{"formula": "substitutionally Hf-doped Zn2SnO4 (P4122) (25% of Sn sites, 3.1×10²¹ cm⁻³)", "case": "periodic array of neutral dopants, at the undoped r2SCAN lattice, site symmetry 2", "xc": "DFT-r2SCAN", "remark": "not checked against measurements", "mean nearest-neighbour distance of hafnium [Å]": 2.084, "shortest Hf nearest-neighbor distance [Å]": 2.006, "longest first-neighbour distance around the hafnium atom [Å]": 2.163, "Hf offset from the regular lattice position [Å]": 0.08, "mean undoped-host bond length at the substitution site [Å]": 2.076}